Computed values

Task: estimate the WC result for tetragonal SiGa [I4̄m2].
Answer: N(E) within ~0.2 eV of EF 0.433 states/eV per atom

Q: What does GGA-PBEsol give for monoclinic Ba₃Ag₃AuIn₂ [Cm] (ε_biax = +1% in the (100) plane)?
A: The N(E) within ~0.2 eV of EF is 0.663 states/eV per atom, the elastic strain energy is 1.066 meV per atom and the average in-plane stress (tensile positive) is 0.656 GPa.

Task: estimate the GGA-PBEsol result for orthorhombic TaNb₃W₂Mo₆ [Immm] (6 GPa).
Answer: average volume per atom 16 Å³ per atom

Q: What does HSE give for BaAl4O7 [C2/c] (+3.6% uniaxial strain along [001])?
A: The calculated band gap is 5.6 eV.